According to r²SCAN+rVV10, the point defect Ta_i in γ-indium monoselenide (R3m, No. 160) (remark: this charge state isn't settled) has a distance from the Ta atom to its nearest neighbour, Se (charge 0) of 2.49 Å.